[DFT (r2SCAN)] Mg2GeO4 (space group Imma): G = 83.6 GPa, elastic modulus = 214 GPa; vs lab value: Mg2GeO4 (spinel, Fd-3m): shear modulus 110 GPa (single crystal, 298 K)
[r²SCAN+rVV10] Cs2TlIn2 (space group I4/mmm): G = 14 GPa, elastic modulus = 33 GPa
[DFT (r2SCAN)] HfRh6Zn5 (space group Cmmm): G = 81 GPa, elastic modulus = 214 GPa
[DFT (r2SCAN)] Sc6Mn3Ni7Ga2 (space group C2/m): G = 66 GPa, elastic modulus = 168 GPa